[r2SCAN] Y₂Ti₂Ge₂N(0 0 1) [I4/mmm], outermost layer Y, subsurface Ge: surface energy per unit area = 0.86 J/m2